Calculated properties

r2SCAN meta-GGA predicts that Ta₂SbO₇F [Cmmm, No. 65] has an E_form of -2.70 eV atom⁻¹.